| Formula | Symmetry | System | Theory | Result |
|---|---|---|---|---|
| Na2Si2Se5 | Cmcm | -2.25% biaxial strain in the (100) plane | DFT-PBEsol | longest distance from Na to its first shell of neighbours 3.114 Å; strain normal to the (100) plane 1.885 % |
| Ti2LaNaO6 | Amm2 | biaxially strained by +1.2% in the (010) plane | DFT-PBEsol | longest distance from Na to its first shell of neighbours 2.885 Å; strain normal to the (010) plane -0.895 % |
| natroxalate (NaCO2) | - | uniaxially strained by -1% along [010] | DFT-PBEsol | longest distance from Na to its first shell of neighbours 2.533 Å; mean transverse strain 0.428 % |
| AgNaH2O2 | P21212 | - | DFT-PBEsol | longest distance from Na to its first shell of neighbours 2.324 Å |
| Na4TeO5 | P-1 | biaxially strained by -3.6% in the (100) plane | DFT-PBE | longest distance from Na to its first shell of neighbours 2.681 Å; strain normal to the (100) plane 1.735 % |
| Na2O | Pnma | uniaxially strained by +1% along [100] | DFT-PBE | longest distance from Na to its first shell of neighbours 2.517 Å; mean transverse strain -0.250 % |
| Na2H2OTe | Pm | uniaxially strained by -2% along [010] | DFT-PBEsol | longest distance from Na to its first shell of neighbours 2.633 Å; mean transverse strain 0.444 % |
| Sn4Na9 | Cmcm | biaxially strained by +1% in the (001) plane | DFT-r2SCAN | longest distance from Na to its first shell of neighbours 4.074 Å; strain normal to the (001) plane -0.100 % |